FeCoNi2 (P4/mmm), (203) surface by r²SCAN -> work function 4.73 eV
intermetallic Pd3Zn2 (Cmmm), (511)-oriented surface by r²SCAN -> work function 4.75 eV
Pd6SiSb2 (P-62m), (10-10)-oriented surface by r²SCAN -> work function 4.67 eV
Ni4SiB (P2_1/m), (112)-oriented surface, without spin polarization by r²SCAN -> work function 5.03 eV
EuDy2Ta2WN6 (Cmcm), (001)-oriented surface by r²SCAN -> work function 3.04 eV
BiTe (bismuth monotelluride) (Fm-3m), (100)-oriented surface by r²SCAN+rVV10 -> work function 3.97 eV
nickel copper hydride (Ni2Cu2H3) (Cmmm), (110)-oriented surface, without spin polarization by r²SCAN -> work function 5.00 eV
magnesium nickel silicide (MgNiSi) (Pnma), (101)-oriented surface, without spin polarization by r²SCAN -> work function 3.59 eV
iron cobalt silicide (FeCoSi2) (P2_1), (10-2)-oriented surface by r²SCAN -> work function 4.74 eV
Zr3B4N (R-3m), (01-18)-oriented surface by PBEsol -> work function 3.78 eV
Ir3B2 (R-3c), (11-20) surface by r²SCAN -> work function 5.14 eV
LaWB4 (Cmmm), (010) surface by r²SCAN -> work function 2.39 eV